Task: estimate the r2SCAN result for an In atom (bonded to 6 O; 2.89 Å from the defect) at interstitial H (charge +1; as a hydroxyl; nearest metals Ga at 2.5 Å, Ga at 2.6 Å, Ga at 2.7 Å, In at 2.8 Å and Zn at 2.8 Å) in non-crystalline InGaZnO₄ formed by cooling at 270 kelvin per picosecond (remark: not checked against measurements; a learned potential made the glass; without the cell's charged background, about 0.2 eV higher per unit of positive charge; with the core hole its sign may differ).
Answer: In 1s binding energy shift in the initial-state approximation, relative to the In mean in the pristine film 0.00 eV and initial-state In 1s core-level binding energy shift relative to the same atom in the defect-free structure 0.06 eV

Q: What does r2SCAN give for an In atom (bonded to 5 O; 3.68 Å from the defect) at an O vacancy holding one H (charge -1; as H on metal; the missing O was bonded to 3 In and 1 Ga; nearest metals In at 2.2 Å, In at 2.2 Å, Ga at 2.6 Å, In at 2.9 Å and In at 3.0 Å) in amorphous In-Ga-Zn-O (In:Ga:Zn = 4:1:1) (remark: not checked against measurements; a learned potential made the glass; metals trap two of the electrons, and in HSE06 such forms are almost never as stable as charge +1; includes a lasting rearrangement of the glass; without the cell's charged background, about 0.2 eV higher per unit of positive charge; with the core hole its sign may differ)?
A: The In 1s binding energy shift in the initial-state approximation, relative to the In mean in the pristine film is 0.37 eV and the initial-state In 1s core-level binding energy shift relative to the same atom in the defect-free structure is -0.18 eV.